Simulation summary

At the r2SCAN+rVV10 level, Sr4InSnN2 [Amm2] shows a real part of the dielectric constant at a wavelength of 633 nm of 6.4 and an imaginary part of the relative permittivity at 633 nm of 7.0. According to r2SCAN meta-GGA, Sr₂CuSi₃ [#69] has a real part of the dielectric constant at a wavelength of 633 nm of 9.0 and an imaginary part of the relative permittivity at 633 nm of 12. At the r2SCAN meta-GGA level, W₁₀Si₃B₃ [#42] shows a real part of the dielectric constant at a wavelength of 633 nm of -15 and an imaginary part of the relative permittivity at 633 nm of 22. At the r2SCAN meta-GGA level, Sc4NiPt3 [Pmmm] shows a real part of the dielectric constant at a wavelength of 633 nm of -5.3 and an imaginary part of the relative permittivity at 633 nm of 7.8. According to r2SCAN meta-GGA, PuPdPt₂ [#123] has a real part of the dielectric constant at a wavelength of 633 nm of 25 and an imaginary part of the relative permittivity at 633 nm of 23. At the r2SCAN meta-GGA level, In₃Ga₄Sn₂ [#2] shows a real part of the dielectric constant at a wavelength of 633 nm of -31 and an imaginary part of the relative permittivity at 633 nm of 27. At the r2SCAN meta-GGA level, LaYAu₃ [#63] shows a real part of the dielectric constant at a wavelength of 633 nm of -7.3 and an imaginary part of the relative permittivity at 633 nm of 9.9. According to r2SCAN+U, BaSrFe₂O₆ [#123] has a real part of the dielectric constant at a wavelength of 633 nm of 3.7 and an imaginary part of the relative permittivity at 633 nm of 5.3. At the r2SCAN meta-GGA level, Y₃Co₄B₄N₃ [#139] shows a real part of the dielectric constant at a wavelength of 633 nm of 2.9 and an imaginary part of the relative permittivity at 633 nm of 14. At the r2SCAN meta-GGA level, ThPdIn [#189] shows a real part of the dielectric constant at a wavelength of 633 nm of -0.57 and an imaginary part of the relative permittivity at 633 nm of 27. According to r2SCAN meta-GGA, Pt3CuGa [C2/c] has a real part of the dielectric constant at a wavelength of 633 nm of -7.7 and an imaginary part of the relative permittivity at 633 nm of 17. At the r2SCAN meta-GGA level, Sc₄Rh₃Ga [#123] shows a real part of the dielectric constant at a wavelength of 633 nm of -3.0 and an imaginary part of the relative permittivity at 633 nm of 13.